DFT results

Q: What does r2SCAN+rVV10 give for an antiparallel bilayer of SnS2 midway between AbC AcB and AbC BaC stacking (under a vertical pressure of 2 GPa, sites lettered from the bottom, anions in capitals) (remark: not checked against measurements)?
A: The energy (enthalpy) measured from the AbC AcB registry is 34.31 meV per unit cell and the interlayer distance between facing atomic planes is 2.910 Å.

Task: estimate the HSE06-D3(BJ) on r2SCAN+rVV10 geometries result for an anti-aligned van der Waals bilayer of PtSe₂ with an AbC bottom layer and a CbA top layer (8 GPa out-of-plane compression, bottom-to-top site notation, anions capitalized) (remark: not checked against measurements; sensitive to the layer spacing, which this method didn't relax).
Answer: energy (enthalpy) measured from the AbC AcB registry 720.86 meV per unit cell